{"formula": "amorphous InGaZnO4 of low density (5.53 g/cm³)", "case": "Ga atom (neighbours O at 1.81, 1.85, 1.85 and 1.86 Å; nearest metal Zn at 2.69 Å; 2.07 Å from the defect) at an O vacancy (charge +2; the missing O was bonded to 3 Ga and 1 Zn; nearest metals Ga at 2.1 Å, Zn at 2.3 Å, Ga at 2.4 Å, Ga at 2.4 Å and Ga at 3.1 Å)", "xc": "r2SCAN ΔSCF", "remark": "not checked against measurements; a learned potential made the glass; without the cell's charged background, about 0.2 eV higher per unit of positive charge", "core-level Ga 2p binding-energy shift (relative to its element's mean in the defect-free film) [eV]": 0.56}